{"compound": "HfO2(-111) (monoclinic, fluorinated, F coverage 18.3 nm⁻²)", "system": "Hf atom (bonded to 4 N, and to F of the surface) of intact adsorbed Hf(NEtMe)4, surface concentration Γ = 0.76 nm⁻²", "method": "r2SCAN ΔSCF on r2SCAN+rVV10 geometries", "remark": "its lab check passed, but had no case like this; the surface is metastable, as it has a lower form; its calibration, in a metal, may not carry over; a bond of the surface opens; less sure for a transition metal in a compound", "core-level Hf 4f7/2 binding energy (from the vacuum level of the adsorbate-free surface, calibrated to one measured line) [eV]": 21.61}